We ran DFT (r2SCAN) on CsYCdSe$_3$ [Cmcm] and found that its electronic part of the relative permittivity at the r²SCAN level is 5.09.

We ran DFT (r2SCAN) on Ra2BeF6 [P-3m1] and found that its calculated VBM–CBM gap is 8.16 eV.

When CsLiPb$_2$Te$_3$ [R3m] is calculated with DFT (r2SCAN), the ε$_∞$ is 9.24, the frequency of the lowest-lying optic mode at the zone centre is 31 cm⁻¹ and the frequency of the highest optical mode at the Γ point (LO–TO splitting included) is 328 cm⁻¹.

When IrTe [P6$_3$/mmc] is calculated with r2SCAN+rVV10, the width of the hyperbolic energy window is 0.00 eV, the CIELAB chroma is 9, the lightness L* is 82, the color coordinate a* is -2, the CIE 1976 colour parameter b* is 9 and the minimum ħω_p over polarizations is 5.68 eV.

When K$_2$LiNbO$_4$ [Amm2] is calculated with hybrid DFT (HSE06), the calculated minimum direct band gap is 4.18 eV.

We ran DFT (r2SCAN) on LiZn$_2$BO$_4$ [Pc] and found that its calculated VBM–CBM gap is 3.45 eV.

We ran anisotropic Eliashberg theory in PBEsol on LiPd$_2$H [I4/mmm] and found that its superconducting critical temperature T$_c$ (anisotropic Migdal–Eliashberg) is 0.0 K.

When RbPt2Se3 [R-3m] is calculated with r2SCAN+rVV10, the calculated Kane energy E$_P$ of the lowest direct interband transition is 0.32 eV and the calculated absorption onset offset E$_{onset}$ − E$_g$ is 0.13 eV.

When BaAu [Pnma] is calculated with linear response in PBEsol, the electron-phonon coupling constant is 0.33.

When cubic Pb2ScTaO6 [Fm-3m] is calculated with r2SCAN+rVV10, the V/N is 13.3 Å^3/atom.

When Rb$_2$ZrSF$_4$ [Immm] is calculated with hybrid DFT (HSE06), the calculated minimum direct band gap is 4.40 eV.

When Ca2ScNbO6 [P21/c] is calculated with DFT (r2SCAN), the V/N is 12.2 Å^3/atom.

When Na4CaSb2 [R-3m] is calculated with hybrid DFT (HSE06), the calculated VBM–CBM gap is 1.37 eV.

When LiHg$_2$InTe$_4$ [I-42m] is calculated with r2SCAN+rVV10 (remark: without LO-TO splitting), the maximum zone-center phonon frequency (no LO-TO splitting) is 325 cm⁻¹.

We ran DFT (r2SCAN) on D019 La$_3$Al and found that its formation energy is -0.26 eV atom⁻¹.

We ran DFT (r2SCAN) on SrRu$_2$Ge$_2$ [I4/mmm] and found that its integrated solar absorptance A$_{sol}$ of an optically flat surface is 53 %, its localized surface plasmon resonance quality factor −ε$_1$/ε$_2$ at 633 nm is 0.00, its power reflection coefficient at 633 nm is 40 %, its T$_{vis}$ (daylight, 10 nm thick film) is 34 %, its absolute reflectance anisotropy between polarizations at 633 nm is 16 points and its intermediate-to-maximum principal plasma frequency ratio is 1.

When CoAlV$_2$O$_8$ [Pm] is calculated with DFT (PBE), the formation energy is -2.08 eV atom⁻¹.

When Li$_5$Sr [P6/mmm] is calculated with anisotropic Eliashberg theory in PBEsol, the superconducting critical temperature T$_c$ (anisotropic Migdal–Eliashberg) is 0.0 K.

When PdTl$_4$I$_2$ [I4/mmm] is calculated with r2SCAN+rVV10, the formation energy is -0.39 eV atom⁻¹.

We ran DFT (r2SCAN) on Ta$_3$C$_2$ [R-3m] and found that its formation energy is -0.71 eV atom⁻¹.

When Sr2PtGaGe2 [P-6m2] is calculated with r2SCAN+rVV10, from the Fermi surface, the average plasma frequency is 3.60 eV.

When GaSF [P-6m2] (gap: HSE06, wavelength: 589, thickness: 500) is calculated with an independent-particle absorption spectrum (PBE, shifted to HSE06's gap), the calculated absorption onset offset E$_{onset}$ − E$_g$ is 0.06 eV, the spread of the absorption onset energy E$_{onset}$ between polarisations is 0.78 eV, the α at λ = 589 nm is 1.34 per μm and the theoretical maximum solar cell efficiency for a film 500 nm thick is 20.9 %.

We ran hybrid DFT (HSE06) on Hg$_3$Nb$_2$O$_2$F$_8$ [P1] and found that its calculated minimum direct band gap is 2.50 eV.

When CaZn$_2$ [P6$_3$/mmc] is calculated with DFT (r2SCAN), the net spin moment is 0.00 μB per atom.

We ran DFT (r2SCAN) on lithium barium orthophosphate [P31c] and found that its V/N is 14.1 Å^3/atom.

We ran DFT (r2SCAN) on ThVB$_4$ [Cmmm] and found that its formation energy is -0.71 eV atom⁻¹.

When AuGaCl$_4$ [I4/mcm] is calculated with DFT (r2SCAN), the principal EFG component V$_{zz}$ at Cl is 27.59 10²¹ V/m², the asymmetry parameter of the electric field gradient at the chlorine site is 0.30, the ³⁵Cl NQR frequency is 27.65 MHz and the ³⁵Cl NQCC is 54.50 MHz.

When cubic double perovskite Sr$_2$CrMoO$_6$ is calculated with r2SCAN, for the best-conducting or the mean polarisation, the lowest plasmon energy for the most conductive or the average polarisation is 1.10 eV.

We ran an independent-particle absorption spectrum (r2SCAN+rVV10, shifted to HSE06's gap) on BaCu$_2$O$_2$ [I4$_1$/amd] and found that its birefringence (λ = 589 nm) is 0.050, its 589 nm refractive index is 2.39 and its calculated absorption onset offset E$_{onset}$ − E$_g$ is 0.16 eV.

We ran r2SCAN+rVV10, for the best-conducting or the mean polarisation on Ba2As [I4/mmm] and found that its lowest plasmon energy for the most conductive or the average polarisation is 9.26 eV.

We ran DFT (r2SCAN) on Be$_2$TiN$_2$ [P-3m1] and found that its formation energy is -1.23 eV atom⁻¹.

We ran DFT (PBEsol) on Re3As7 [Im-3m] and found that its net spin moment is 0.00 μB per atom.